{"compound": "bilayer of BiTeBr (Te-Bi-Br from the bottom) on BiTeBr (Br-Bi-Te from the bottom) midway between AcB CaB and AcB AbC stacking", "system": "atomic planes listed from the bottom, A/B/C for anions and a/b/c for cations", "method": "HSE06-D3(BJ) on r2SCAN+rVV10 geometries", "remark": "not checked against measurements; sensitive to the layer spacing, which this method didn't relax", "energy relative to AcB CaB stacking [meV per unit cell]": 41.48}
{"compound": "bilayer of HfSSe (S-Hf-Se from the bottom) on HfSSe (Se-Hf-S from the bottom) midway between AcB CaB and AcB AbC stacking", "system": "atomic planes listed from the bottom, A/B/C for anions and a/b/c for cations", "method": "optB86b-vdW", "remark": "not checked against measurements; sensitive to the choice of valence shells", "energy relative to AcB CaB stacking [meV per unit cell]": 11.98, "distance from the top atomic plane of the lower layer to the bottom atomic plane of the upper layer [Å]": 3.112}